Calculated properties

- Fe₅Pt₃PdNi (space group P4mm): EAM (force field) (remark: without LO-TO splitting) highest phonon wavenumber at q = 0 (without LO–TO splitting) 293 cm-1
- Sn4Ge3Si5 (space group Pm): r2SCANh calculated maximum bandgap in the neighbourhood of the Fermi energy 0.255 eV, calculated E_gap (HOMO-LUMO) 0.255 eV
- Pt6TeSe5 (space group R32): mBEEF (remark: doubtful: the cell and its end members may not have kept one structure) ΔH_mix relative to PtTe (P63/mmc) and PtSe (P63/mmc) -0.291 meV per atom
- RbLiBr₂ (space group Immm): LDA (remark: doubtful) hole conductivity effective mass (directional harmonic mean) 0.961 m_0
- cadmium selenide (space group R3m), neutral Se vacancy (site 3 of 3), cadmium-rich, 42 atoms/cell: r2SCAN+rVV10+SOC (remark: doubtful: it includes the strain energy of another functional's geometry) defect formation enthalpy ΔHf 1.9 eV
- RbBi₂Br₇ (space group P1̄), (100) face, 14.7 Å thick: vdW-DF3-opt1 (remark: doubtful: it includes the strain energy of another functional's geometry) specific surface energy 0.3 J/m²
- Pb₂GeBr₆ (space group P3̄1m), Sb-on-Pb substitution, substituted fraction x = 1/6: HSE06 (remark: doubtful: the cell's symmetry or starting geometry may have kept it from a lower structure) calculated maximum bandgap in the neighbourhood of the Fermi energy 1.754 eV, calculated E_gap (HOMO-LUMO) 0.723 eV, cell spin magnetic moment 1 μB, max. atomic spin moment ms 0.505 μB
- HfVS₂Se₂ (space group Cm): HSEsol calculated E_gap 0.0 eV
- hafnium tetraiodide (space group P2/c): PBE0 calculated maximum bandgap in the neighbourhood of the Fermi energy 3.849 eV, calculated E_gap (HOMO-LUMO) 3.849 eV
- Ag₃PSe₄ (space group Pmn2₁), Sn-on-Ag substitution (site 1 of 2), substituted fraction x = 1/12: r2SCAN substitution energy E_sub 0.5 eV
- CmSe2 (space group P4/nmm), As substituting for Se (8-fold site), 1 in 16: r2SCAN substitution energy E_sub 0.0 eV
- Mo₂SSe₃ (space group Pmc2₁), two-dimensional (2D) nanosheet, 2-layer slab: rVV10 cleavage energy Ecl 0.5 J/m²
- NiCu₃ (space group R3̄m), (112̄0) face, 3.7 Å thick: PBEsol+DMFT calculated E_gap 0.0 eV; vs experimental value: bulk Cu0.75Ni0.25 (alloy, Fm-3m): band gap 0 eV (metallic, no gap)
- Ti₄MoAl₃ (space group P4/mmm), neutral Ti vacancy, relative to the pure elements, supercell of 32 atoms: PBEsol defect formation enthalpy ΔHf 1.9 eV
- MoSi (space group P4/nmm), neutral H in an interstitial position, supercell size: 32 atoms: HSE06 near-Fermi-level density of states (DOS, window half-width ≈ 0.4 eV) 0.281 states/eV per atom
- HfZrZn₄ (space group F4̄3m), neutral Zr vacancy, relative to the pure elements, supercell of 24 atoms: PBEsol defect formation enthalpy ΔHf 1.9 eV